DFT results

PBEsol gives ordered Ga₀.₄Al₀.₆P₀.₆As₀.₄ (space group Cm, monoclinic) a lattice parameter a of 12.99 Å, a cell parameter along the b axis of 3.922 Å and a c-axis lattice parameter of 9.597 Å.
r2SCAN gives ilmenite nickel titanium trioxide (space group R3̄, rhombohedral) a shear modulus (VRH average) of 91.41 GPa, a Young's modulus (Voigt–Reuss–Hill average) of 238.5 GPa, a C11 of 353.2 GPa, a C12 of 177.2 GPa, a C13 of 126.1 GPa and a C33 of 287.3 GPa.